According to r2SCANh, NbLi5O5 (space group No. 12) has a ΔHf of -2.46 eV atom⁻¹.